Simulation summary

association complex formed by VCl$_4$ and Al(CH$_3$)$_3$ in the gas phase before they exchange ligands to yield V(CH$_3$)Cl$_3$ and Al(CH$_3$)$_2$Cl, spin doublet by ωB97M-V//ωB97X-D3(BJ) (remark: not checked against measurements) -> enthalpy at 298 K relative to the separated reactants -22.2 kJ/mol
Zr–O bond cleavage in ZrF$_3$-OZr(OH)$_3$ (a cluster model of ZrO$_2$) by HF$_2$⁻ in aqueous solution, 3 additional explicit water molecules, 1 M etchant, pathway in which the metal first binds the incoming group by LC-ωPBE-D3(BJ)/SMD//B3LYP-D4 (remark: this method missed its lab check; includes the metal's uptake of water; the metal may hold too few waters; forms with a further bridge, which can be much lower, were left out) -> Gibbs energy of the third intermediate relative to the separated reactants (with the bond whole and a new group other than water on the metal, 25 °C) -169.6 kJ/mol, Gibbs energy of the fourth transition state relative to the separated reactants (Zr-O breaks, 25 °C) -118.1 kJ/mol, Gibbs energy of the product complex relative to the separated reactants (25 °C) -156.3 kJ/mol